First-principles data

With r2SCAN, we obtain for MnGe3SSe3 (space group R3m) a hole conductivity effective mass (directional harmonic mean) of 0.068 m_e and a maximum site-projected spin moment of 4.388 μB.

Calculations on tetragonal NaLaW2O8 (sodium lanthanum double tungstate) (space group #82) (+1% uniaxial strain parallel to [001]) with r2SCAN+rVV10 yield a hole conductivity effective mass (directional harmonic mean) of 2.509 m_e.

With vdW-DF-cx, we obtain for tetragonal Cd5S4Te (space group #119) (remark: doubtful) a hole conductivity effective mass (directional harmonic mean) of 0.563 m_e.

With revPBE, we obtain for trigonal HgZnS2 (space group #156) a hole conductivity effective mass (directional harmonic mean) of 0.256 m_e.

With PBE, we obtain for monoclinic Pb3ZrTi2O9 (space group #6) (under biaxial strain of +3.6% in the (001) plane, other dimensions fixed) a hole conductivity effective mass (directional harmonic mean) of 0.622 m_e.

With SCAN, we obtain for tetragonal CaPbTi2O6 (space group #121) (remark: doubtful) a hole conductivity effective mass (directional harmonic mean) of 1.334 m_e.

With RPBE, we obtain for hexagonal SrSnS3 (space group #186) (remark: doubtful: the gap is so narrow that the bands may be inverted) a hole conductivity effective mass (directional harmonic mean) of 0.727 m_e.

Calculations on Ruddlesden-Popper Sr2SnO4 (space group I4/mmm) (+2% biaxial strain in the (100) plane) with PBE+D3 yield a hole conductivity effective mass (directional harmonic mean) of 1.394 m_e.

Calculations on rhombohedral CdZnTi2O6 (space group #146) (-0.5% biaxial strain parallel to (0001)) with PBEsol (remark: doubtful) yield a hole conductivity effective mass (directional harmonic mean) of 1.647 m_e.

Calculations on rhombohedral KO3Br (space group #160) with r2SCAN yield a hole conductivity effective mass (directional harmonic mean) of 1.807 m_e.

With PBE, we obtain for monoclinic LiCa4GaAs4 (space group #8) (remark: doubtful: the gap is so narrow that the bands may be inverted) a hole conductivity effective mass (directional harmonic mean) of 0.265 m_e.

Calculations on hexagonal LaYH6O6 (space group #174) (using the YInH6O6 cell parameters) with PBE yield a hole conductivity effective mass (directional harmonic mean) of 1.015 m_e.